Q: What does r²SCAN+rVV10 give for antipolar orthorhombic (Pbca) ZrO2 with Y on 12.5% of the cation sites and compensating vacancies on 3.12% of the O sites, with the dopants filling adjacent cation planes in turn, normal to the polar phase's c axis (stress-free, Zr28Y4O62 cell)?
A: The pseudocubic lattice parameter, shortest axis is 5.089 Å, the intermediate edge length of the pseudocubic cell is 5.144 Å and the longest edge of the pseudocubic cell is 5.246 Å.

Q: What does r2SCAN give for monoclinic (P21/c) HfO2 with Sn on 25% of the cation sites (stress-free, one quasi-random Hf24Sn8O64 cell) (remark: not checked against measurements)?
A: The pseudocubic lattice parameter, shortest axis is 5.100 Å, the intermediate edge length of the pseudocubic cell is 5.130 Å and the longest edge of the pseudocubic cell is 5.385 Å.

Task: estimate the r2SCAN result for Mg-doped monoclinic Hf0.5Zr0.5O2 (P21/c) with Mg on 3.12% of cation sites and charge-compensating vacancies on 1.56% of O sites (clamped to the polar phase's (001) plane at -3% biaxial strain, in its own lowest orientation, one quasi-random Zr16Hf15MgO63 cell) (remark: not checked against measurements).
Answer: pseudocubic lattice parameter, shortest axis 4.898 Å, intermediate edge length of the pseudocubic cell 5.100 Å and longest edge of the pseudocubic cell 5.427 Å

Task: estimate the LDA result for monoclinic P21/c HfO2 co-doped with Sc (6.25%) and Ta (6.25%) on the cation sublattice (stress-free, one quasi-random Hf28Sc2Ta2O64 cell) (remark: not checked against measurements).
Answer: pseudocubic lattice parameter, shortest axis 5.037 Å, intermediate edge length of the pseudocubic cell 5.131 Å and longest edge of the pseudocubic cell 5.204 Å

Task: estimate the r2SCAN result for monoclinic P21/c ZrO2 co-doped with Lu (6.25%) and Nb (6.25%) on the cation sublattice (stress-free, one quasi-random Zr28Lu2Nb2O64 cell) (remark: not checked against measurements).
Answer: pseudocubic lattice parameter, shortest axis 5.151 Å, intermediate edge length of the pseudocubic cell 5.224 Å and longest edge of the pseudocubic cell 5.330 Å

Task: estimate the r2SCAN result for Yb-doped monoclinic Hf0.5Zr0.5O2 (P21/c) with Yb on 12.5% of cation sites and charge-compensating vacancies on 3.12% of O sites (stress-free, one quasi-random Hf14Zr14Yb4O62 cell) (remark: not checked against measurements).
Answer: pseudocubic lattice parameter, shortest axis 5.185 Å, intermediate edge length of the pseudocubic cell 5.208 Å and longest edge of the pseudocubic cell 5.344 Å

Task: estimate the r2SCAN result for tetragonal (P42/nmc) ZrO2 with Sc on 6.25% of the cation sites and compensating vacancies on 1.56% of the O sites (clamped to the polar phase's (111) plane at +1% biaxial strain, in its own lowest orientation, one quasi-random Zr30Sc2O63 cell) (remark: not checked against measurements).
Answer: pseudocubic lattice parameter, shortest axis 5.108 Å, intermediate edge length of the pseudocubic cell 5.112 Å and longest edge of the pseudocubic cell 5.226 Å

Q: What does r²SCAN+rVV10 give for Sc-doped monoclinic ZrO2 (P21/c) with Sc on 6.25% of cation sites and charge-compensating vacancies on 1.56% of O sites (stress-free, one quasi-random Zr30Sc2O63 cell) (remark: not checked against measurements)?
A: The pseudocubic lattice parameter, shortest axis is 5.140 Å, the intermediate edge length of the pseudocubic cell is 5.213 Å and the longest edge of the pseudocubic cell is 5.302 Å.

Task: estimate the r²SCAN+rVV10 result for ZrO2:Al (Pca2₁, 6.25% cation-site substitution, 1.56% of O sites vacant for charge balance) (clamped to the polar phase's (111) plane at +1% biaxial strain, in its own lowest orientation, one quasi-random Zr30Al2O63 cell) (remark: not checked against measurements).
Answer: pseudocubic lattice parameter, shortest axis 5.057 Å, intermediate edge length of the pseudocubic cell 5.074 Å and longest edge of the pseudocubic cell 5.287 Å

Task: estimate the r²SCAN+rVV10 result for Ti-substituted HfO2 (monoclinic, P21/c) with a Ti cation fraction of 9.38% (stress-free, one quasi-random Hf29Ti3O64 cell) (remark: not checked against measurements).
Answer: pseudocubic lattice parameter, shortest axis 5.064 Å, intermediate edge length of the pseudocubic cell 5.156 Å and longest edge of the pseudocubic cell 5.249 Å

Q: What does r2SCAN give for orthorhombic antipolar ZrO2 (space group No. 61, Pbca) containing magnesium on 3.12% of its cation sites and charge-balancing oxygen vacancies on 1.56% of its O sites (clamped to the polar phase's (111) plane at +3% biaxial strain, in its own lowest orientation, one quasi-random Zr31MgO63 cell) (remark: not checked against measurements)?
A: The pseudocubic lattice parameter, shortest axis is 5.126 Å, the intermediate edge length of the pseudocubic cell is 5.159 Å and the longest edge of the pseudocubic cell is 5.341 Å.

Q: What does r²SCAN+rVV10 give for monoclinic (P21/c) ZrO2 with Zn on 3.12% of the cation sites and compensating vacancies on 1.56% of the O sites (stress-free, one quasi-random Zr31ZnO63 cell) (remark: not checked against measurements)?
A: The pseudocubic lattice parameter, shortest axis is 5.135 Å, the intermediate edge length of the pseudocubic cell is 5.218 Å and the longest edge of the pseudocubic cell is 5.298 Å.

Q: What does LDA give for tetragonal (P42/nmc) HfO2 doped with 18.8 at.% Si (cation basis) (stress-free, one quasi-random Hf26Si6O64 cell) (remark: not checked against measurements; the tetragonal cell is distorted, and is tetragonal only on average)?
A: The pseudocubic lattice parameter, shortest axis is 4.925 Å, the intermediate edge length of the pseudocubic cell is 4.953 Å and the longest edge of the pseudocubic cell is 5.137 Å.

Q: What does PBEsol give for Lu-doped monoclinic ZrO2 (P21/c) with Lu on 6.25% of cation sites and charge-compensating vacancies on 1.56% of O sites (stress-free, one quasi-random Zr30Lu2O63 cell) (remark: not checked against measurements)?
A: The pseudocubic lattice parameter, shortest axis is 5.144 Å, the intermediate edge length of the pseudocubic cell is 5.217 Å and the longest edge of the pseudocubic cell is 5.306 Å.

Q: What does r2SCAN give for the tetragonal P42/nmc phase of Hf0.5Zr0.5O2 with Al (3.12% of cation sites) and Y (3.12% of cation sites), charge-balanced by vacancies on 1.56% of the O sublattice (stress-free, one quasi-random Hf15Zr15AlYO63 cell) (remark: not checked against measurements)?
A: The pseudocubic lattice parameter, shortest axis is 5.085 Å, the intermediate edge length of the pseudocubic cell is 5.087 Å and the longest edge of the pseudocubic cell is 5.205 Å.

Task: estimate the LDA result for Pbca-phase HfO2:W (W on 6.25% of cation sites) with compensating cation vacancies on 3.12% of cation sites (stress-free, one quasi-random Hf29W2O64 cell) (remark: not checked against measurements).
Answer: pseudocubic lattice parameter, shortest axis 4.931 Å, intermediate edge length of the pseudocubic cell 4.991 Å and longest edge of the pseudocubic cell 5.165 Å

Task: estimate the r²SCAN+rVV10 result for monoclinic (P21/c) ZrO2 with Y on 3.12% of the cation sites and Ta on 3.12% of the cation sites (stress-free, one quasi-random Zr30YTaO64 cell) (remark: not checked against measurements).
Answer: pseudocubic lattice parameter, shortest axis 5.130 Å, intermediate edge length of the pseudocubic cell 5.235 Å and longest edge of the pseudocubic cell 5.287 Å

Task: estimate the PBEsol result for HfO2:Al (Pca2₁, 6.25% cation-site substitution, 1.56% of O sites vacant for charge balance) (clamped to the polar phase's (001) plane at 0% biaxial strain, in its own lowest orientation, one quasi-random Hf30Al2O63 cell) (remark: not checked against measurements).
Answer: pseudocubic lattice parameter, shortest axis 4.998 Å, intermediate edge length of the pseudocubic cell 5.032 Å and longest edge of the pseudocubic cell 5.219 Å

Q: What does r2SCAN give for monoclinic (P21/c) Hf0.5Zr0.5O2 with La on 6.25% of the cation sites and compensating vacancies on 1.56% of the O sites (clamped to the polar phase's (001) plane at -3% biaxial strain, in its own lowest orientation, one quasi-random Hf15Zr15La2O63 cell) (remark: not checked against measurements)?
A: The pseudocubic lattice parameter, shortest axis is 4.925 Å, the intermediate edge length of the pseudocubic cell is 5.139 Å and the longest edge of the pseudocubic cell is 5.434 Å.

Q: What does r2SCAN give for La-doped monoclinic ZrO2 (P21/c) with La on 6.25% of cation sites and charge-compensating vacancies on 1.56% of O sites (clamped to the polar phase's (001) plane at +1% biaxial strain, in its own lowest orientation, one quasi-random Zr30La2O63 cell) (remark: not checked against measurements)?
A: The pseudocubic lattice parameter, shortest axis is 5.150 Å, the intermediate edge length of the pseudocubic cell is 5.291 Å and the longest edge of the pseudocubic cell is 5.370 Å.

Q: What does r2SCAN give for orthorhombic antipolar HfO2 (space group No. 61, Pbca) containing calcium on 3.12% of its cation sites and charge-balancing oxygen vacancies on 1.56% of its O sites (clamped to the polar phase's (111) plane at +2% biaxial strain, in its own lowest orientation, one quasi-random Hf31CaO63 cell) (remark: not checked against measurements)?
A: The pseudocubic lattice parameter, shortest axis is 5.071 Å, the intermediate edge length of the pseudocubic cell is 5.116 Å and the longest edge of the pseudocubic cell is 5.288 Å.

Q: What does r2SCAN give for orthorhombic antipolar Hf0.5Zr0.5O2 (space group No. 61, Pbca) containing indium on 12.5% of its cation sites and charge-balancing oxygen vacancies on 3.12% of its O sites (stress-free, one quasi-random Hf14Zr14In4O62 cell) (remark: not checked against measurements)?
A: The pseudocubic lattice parameter, shortest axis is 5.064 Å, the intermediate edge length of the pseudocubic cell is 5.085 Å and the longest edge of the pseudocubic cell is 5.248 Å.

Task: estimate the PBEsol result for (Mg, Mo)-codoped t-ZrO2 (P42/nmc) with dopants on 3.12% and 3.12% of cation sites, respectively (stress-free, one quasi-random Zr30MgMoO64 cell) (remark: not checked against measurements).
Answer: pseudocubic lattice parameter, shortest axis 5.068 Å, intermediate edge length of the pseudocubic cell 5.070 Å and longest edge of the pseudocubic cell 5.176 Å

Task: estimate the r²SCAN+rVV10 result for monoclinic (P21/c) HfO2 with Ce on 6.25% of the cation sites (stress-free, one quasi-random Hf30Ce2O64 cell).
Answer: pseudocubic lattice parameter, shortest axis 5.121 Å, intermediate edge length of the pseudocubic cell 5.206 Å and longest edge of the pseudocubic cell 5.288 Å